Calculated properties

When Ga₄Al₄Te₃SeS₄ (space group #156) is calculated with MS-PBEl (remark: doubtful: it includes the strain energy of another functional's geometry), the excess enthalpy over a mechanical mixture of P3m1 GaAlTeS and P3m1 GaAlSeS is 1.210 meV per atom.